the reaction Al(N(CH3)2)2(EtCp)* → Al(N(CH3)2)(EtCp)* + N(CH3)2* on Al/Ni-terminated NiAl(110); rev-vdW-DF2 (remark: this method puts whole depositions too far uphill); reaction energy for separately adsorbed reactants and products 0.11 eV
stepped Cl-covered Si(001)-(2×1) with SB steps of the rebonded type, reaction SiH3(g) + Cl* → SiH3Cl(g) (abstraction by a radical) at a surface Si atom that is rebonded to a step, lateral cell area of 4.73 nm²; HSE06-D3(BJ)//r²SCAN+rVV10 with a CCSD(T) cluster correction (remark: not checked against measurements); net reaction energy including product desorption, from separated reactants to separated products -0.55 eV; reaction energy ΔE, separated reactants → adsorbed products (before desorption) -0.96 eV; E_des (product) 0.41 eV
α-cristobalite SiO2(101) terminated by 4.9 non-geminal single silanol groups per nm², reaction O-SiH2I* + OH → O-SiH2(OH)* + I (ligand's substitution by a radical; following O-H* + SiH2I2 → O-SiH2I* + HI; the grafted Si is bonded to one O of the surface), lateral cell area of 1.63 nm²; RPBE//r²SCAN+rVV10 (remark: not checked against measurements); net reaction energy including product desorption, from separated reactants to separated products -2.11 eV; E_rxn at the most stable site found (separated products vs. separated reactants) -2.23 eV; reaction energy ΔE, separated reactants → adsorbed products (before desorption) -1.93 eV; E_des (product) -0.18 eV
a-HfO2 (6.7 OH/nm²), reaction HfCl4 → HfCl3* + Cl* at a full inhibitor layer of hexanethiol (bound by HexSH + OH* → C6H13S* + H2O; 4.2 per nm²), less one molecule per cell,, slab cell with a surface area of 1.19 nm²; rev-vdW-DF2//r²SCAN+rVV10 (remark: not checked against measurements; one patch of a glass that a learned potential made); energy of the adsorbed products relative to the separated reactants -0.74 eV
surface reaction RuHOF3(ads) + H(ads) → RuOF3(ads) + H2(ads) on Ru(0001); RPBE//rev-vdW-DF2 (remark: this method puts whole depositions too far uphill); reaction energy for separately adsorbed reactants and products 0.13 eV
reaction (Cp)* → cyclo[CCHCHCHCH]* + H* on Si-terminated C49-TiSi2(021) (axes a < c < b); RPBE//rev-vdW-DF2 (remark: not checked against measurements); reaction energy for separately adsorbed reactants and products 0.19 eV
bare Cu(111) surface, reaction C2H3O2* → CH3* + CO2 at a full inhibitor layer of acetic acid (bound by AcOH → C2H3O2* + ½ H2; 6.7 per nm²), slab cell with a surface area of 1.48 nm²; rev-vdW-DF2//r²SCAN+rVV10 (remark: r2SCAN+rVV10 missed its lab check on layers' densities and losses); ΔE_rxn to the separated products 0.91 eV
reaction Ta(N(CH3)2)4N* + H* → Ta(N(CH3)2)3N* + HN(CH3)2* on N-terminated ε-TaN(10-11); optB88-vdW//rev-vdW-DF2 (remark: this method puts whole depositions too far uphill); reaction energy for separately adsorbed reactants and products -0.94 eV
glassy Zr2Al2O7, reaction Zr-O + HF → Zr-F + H-O of one molecule with one Zr-O bond, at a representative 2.38 Å Zr–O bond, with the attacked Zr coordinated by 7 O, and the leaving O by 1 Al and 3 Zr at 87°, 90° and 129° to that bond; r²SCAN on r²SCAN+rVV10 geometries (remark: the same calculation in r2SCAN+rVV10 missed its lab check on reaction energies; a learned potential made the glass; other bonds change too; the search is unsure in glasses with a metal; the molecule splits at another bond first); energy of reaction from the separated gas molecule and glass, negative when energetically favored 0.15 eV
formation of NHN* and H* from NHNH* on the Mo/N-terminated β-Mo2N(001) slab; RPBE//rev-vdW-DF2 (remark: not checked against measurements); reaction energy for separately adsorbed reactants and products -0.03 eV
amorphous Ta2O5 substrate (OH coverage 4.7 nm⁻²) on which Mo(CO)6 has reacted to give surface-bound Mo(CO)5 and free CO, reaction Mo(CO)5* + H2 → Mo(CO)4(H2)* + CO, slab cell with a surface area of 1.27 nm²; r²SCAN+rVV10 (remark: not checked against measurements; one patch of a glass that a learned potential made; the reference surface relaxed to a lower form; the slab has a lower form); energy of the adsorbed products relative to the separated reactants 0.66 eV; net reaction energy with reactants and products at infinite separation 0.89 eV; byproduct desorption energy, E_des 0.23 eV
loss of one H atom from adsorbed C2H5 to the Co/Si-terminated CoSi(100) surface, leaving C2H4* and H*; r²SCAN+rVV10//rev-vdW-DF2 (remark: not checked against measurements; the slab's lower magnetic state isn't used); reaction energy for separately adsorbed reactants and products 0.11 eV
H atom transfer from adsorbed SiHF2 to the Si-terminated (112) surface of tetragonal WSi2, leaving SiF2*; optB88-vdW//rev-vdW-DF2 (remark: not checked against measurements); reaction energy for separately adsorbed reactants and products -0.20 eV
CCHCHCHC* → CHCHC* + CHC* on Si-terminated TaSi2(10-12); r²SCAN+rVV10//rev-vdW-DF2 (remark: not checked against measurements; the surface itself rearranges); reaction energy for separately adsorbed reactants and products -0.72 eV
bare TiC(100), reaction MoO2Cl2 → MoOCl2* + O*, 1.21 nm² cell; rev-vdW-DF2//r²SCAN+rVV10 (remark: not checked against measurements; a structure isn't fully relaxed); energy of the adsorbed products relative to the separated reactants -2.07 eV
the reaction TiNI3* → TiI3* + N* on N/Ti-terminated TiN(100); r²SCAN+rVV10//rev-vdW-DF2 (remark: this method puts whole depositions too far uphill); reaction energy for separately adsorbed reactants and products 2.62 eV